DFT (r2SCAN) run on Ca3Hf3WN8 (R-3m, #166) finished: rigidity modulus = 127 GPa, modulus of elasticity = 306 GPa, Poisson ratio (ν) = 0.20, D_calc = 7.91 g cm⁻³, B = 170 GPa, A^U = 0.25
DFT (r2SCAN) run on Mg2NbNi3Sb3 (Cc, #9) finished: rigidity modulus = 70.9 GPa, modulus of elasticity = 175 GPa, Poisson ratio (ν) = 0.24, D_calc = 6.98 g cm⁻³, B = 111 GPa, A^U = 0.00
DFT (r2SCAN) run on LaAg2InF8 (P2/m) finished: rigidity modulus = 20.1 GPa, modulus of elasticity = 55.0 GPa, Poisson ratio (ν) = 0.37, D_calc = 5.87 g cm⁻³, B = 67.2 GPa, A^U = 3.2
DFT (r2SCAN) run on NiCu (Pmmn, #59) finished: rigidity modulus = 68.7 GPa, modulus of elasticity = 184 GPa, Poisson ratio (ν) = 0.34, D_calc = 9.29 g cm⁻³, B = 191 GPa, A^U = 0.49 [measured: Cu0.5Ni0.5 (alloy, Fm-3m): Young's modulus = 200 GPa (film, homogeneous annealed foil, (111) texture, in-plane, microtensile test)]
DFT (r2SCAN) run on Y2Ni3ZnGa4 (P-4m2) finished: rigidity modulus = 38.3 GPa, modulus of elasticity = 103 GPa, Poisson ratio (ν) = 0.35, D_calc = 7.05 g cm⁻³, B = 113 GPa, A^U = 0.26
DFT (r2SCAN) run on FeNiSi (Pnma, #62) finished: rigidity modulus = 85.4 GPa, modulus of elasticity = 220 GPa, Poisson ratio (ν) = 0.29, D_calc = 6.93 g cm⁻³, B = 168 GPa, A^U = 0.88
DFT (r2SCAN) run on RhIr2InB (P4/mmm, #123) finished: rigidity modulus = 104 GPa, modulus of elasticity = 274 GPa, Poisson ratio (ν) = 0.31, D_calc = 14.5 g cm⁻³, B = 241 GPa, A^U = 0.67
DFT (r2SCAN) run on indium fluoride (InF3) (R-3c, #167) finished: rigidity modulus = 22.5 GPa, modulus of elasticity = 49.3 GPa, Poisson ratio (ν) = 0.10, D_calc = 4.83 g cm⁻³, B = 15.3 GPa, A^U = 5.1 [measured: density = 4.39 g/cm³ (hexagonal, 298 K)]
DFT (r2SCAN) run on Pd3Pt2Zn (Cmmm) finished: rigidity modulus = 61.5 GPa, modulus of elasticity = 168 GPa, Poisson ratio (ν) = 0.36, D_calc = 14.5 g cm⁻³, B = 203 GPa, A^U = 0.74
DFT (r2SCAN) run on CeRh2B2C (I4/mmm, #139) finished: rigidity modulus = 63.4 GPa, modulus of elasticity = 173 GPa, Poisson ratio (ν) = 0.36, D_calc = 8.39 g cm⁻³, B = 206 GPa, A^U = 1.6
r²SCAN+rVV10 run on C20H14CuN10O14S4 (P-1, #2) finished: rigidity modulus = 6.5 GPa, modulus of elasticity = 16.8 GPa, Poisson ratio (ν) = 0.30, D_calc = 1.90 g cm⁻³, B = 13.5 GPa, A^U = 4.3
DFT (r2SCAN) run on BaB2S3O13 (Pnma) finished: rigidity modulus = 24.6 GPa, modulus of elasticity = 60.0 GPa, Poisson ratio (ν) = 0.22, D_calc = 3.20 g cm⁻³, B = 33.6 GPa, A^U = 2.1